Calculated properties

compound; space group; system; theory; remark; defect formation energy [eV]
As7Ga4In3; R3, #146; neutral vacant In site (VIn), 28-atom cell, chemical potentials of the pure elements; HSE06 hybrid DFT; doubtful: it includes the strain energy of another functional's geometry; 4.3
TiMoS2Se2; P3m1; neutral Mo vacancy, 24-atom cell, from the pure elements; rVV10; doubtful: the cell, or its vacuum, may be too small for this result; 4.7
AuIn4Ti5; P4/mmm, #123; neutral interstitial H atom (H_i), 40-atom cell, chemical potentials of the pure elements; optPBE-vdW; doubtful: it includes the strain energy of another functional's geometry; 0.2
LiNiScSi; F-43m, #216; neutral Li-on-Si antisite (LiSi), 32-atom cell, chemical potentials of the pure elements; MS2; doubtful: it includes the strain energy of another functional's geometry; 3.1
F8InPd2; C2/m, #12; neutral vacant F site (VF) (site 3 of 3), 33-atom cell, chemical potentials of the pure elements; r2SCAN+SOC; doubtful: it includes the strain energy of another functional's geometry; 3.0
BiSb4Sc5; Immm, #71; neutral vacant Sc site (VSc) (site 2 of 3), 30-atom cell, chemical potentials of the pure elements; HSE06 hybrid DFT; doubtful: it includes the strain energy of another functional's geometry; 4.3
Al3Ga2P3Sb2; Imm2, #44; neutral P-on-Ga antisite (PGa), 30-atom cell, chemical potentials of the pure elements; HSE06 hybrid DFT; doubtful: it includes the strain energy of another functional's geometry; 2.7
Ti4GaGe7; C2; neutral Ga-on-Ge antisite (site 5 of 5), 48-atom cell, from the pure elements; GAM; doubtful: it includes the strain energy of another functional's geometry; -0.2
InLa3O3; C2/m, #12; neutral vacant In site (VIn), 28-atom cell, chemical potentials of the pure elements; vdW-DF; doubtful: it includes the strain energy of another functional's geometry; 1.8
MgPdPt6; Fm-3m, #225; neutral Pd-on-Mg antisite (PdMg), 32-atom cell, chemical potentials of the pure elements; PET-OMAD-S (machine-learned potential); -; 2.4
AlAsGa2P2; P1, #1; neutral vacant P site (VP) (site 4 of 4), 24-atom cell, chemical potentials of the pure elements; DFT (PBEsol); -; 3.1
ruthenium monosulfide; -; neutral vacant Ru site (VRu) in a sheet, ruthenium-rich, 36 atoms/cell; WC; doubtful: it includes the strain energy of another functional's geometry; 0.8
AlY2Zn; Fm-3m, #225; neutral vacant Al site (VAl), 32-atom cell, chemical potentials of the pure elements; r2SCAN+SOC; -; 1.9
Cd6ZnSe3Te4; P1; neutral Te interstitial, 28-atom cell, from the pure elements; optB88-vdW; doubtful: it includes the strain energy of another functional's geometry; 2.2
AtCs4O5; I4, #79; neutral vacant O site (VO) (site 2 of 2), 30-atom cell, chemical potentials of the pure elements; DFT (PBEsol); -; 0.5
SSe2Sr3; P-3m1, #164; neutral Se-on-S antisite (SeS), 24-atom cell, chemical potentials of the pure elements; r2SCAN meta-GGA; -; 0.2
SbS; P-3m1; neutral Sb vacancy (site 1 of 3), 36-atom cell, Sb-rich; PET-OMat-S+D3(BJ) (machine-learned potential); -; 0.9
Ge3La2Pd4Si; P-4m2, #115; neutral vacant Pd site (VPd) (site 1 of 3), 30-atom cell, chemical potentials of the pure elements; r2SCAN meta-GGA; -; 1.8
CoNiInSb; Pmma; neutral Co-on-Sb antisite, 32-atom cell, from the pure elements; r2SCAN+rVV10; doubtful: it includes the strain energy of another functional's geometry; 2.5
B2GeMgO6; R-3, #148; neutral vacant O site (VO), 40-atom cell, chemical potentials of the pure elements; r2SCAN meta-GGA; -; 6.0
Au3Ga4La2Mg; P-4m2, #115; neutral vacant Ga site (VGa) (site 2 of 3), 30-atom cell, chemical potentials of the pure elements; DFT (PBEsol); -; 1.6
Ag12AuSn3; Amm2, #38; neutral Au-on-Ag antisite (AuAg) (site 1 of 7), 32-atom cell, chemical potentials of the pure elements; HSE06 hybrid DFT; doubtful: it includes the strain energy of another functional's geometry; -0.1
MgRu2Ta; Fm-3m, #225; neutral Mg-on-Ta antisite (MgTa), 32-atom cell, chemical potentials of the pure elements; SevenNet-0 (machine-learned potential); -; 0.8
C2N3Nb3V2; P3m1, #156; neutral vacant vanadium site (Va_V) (next to 3 C and 3 N), 40-atom cell, chemical potentials of the pure elements; r2SCAN+SOC; doubtful: it includes the strain energy of another functional's geometry; 4.2